Simulation summary

crystal, space group, system, method, lower vibrational energy ħω of S perpendicular to the migration path (host atoms fixed) [meV], higher S vibrational frequency ħω normal to the jump path in a rigid host lattice [meV]
Ni3Si, Pm-3m, "S migration by the interstitial mechanism, at the highest saddle for diffusion in three dimensions, S next to 6 Ni, host Ni displaced off the lattice sites", r2SCAN, 41, 69